TaVMoWO11 (R3m) by PBE+D3(BJ) → ΔE_mix vs. R3m TaVMo2O11 and R3m TaVW2O11 0.226 meV per atom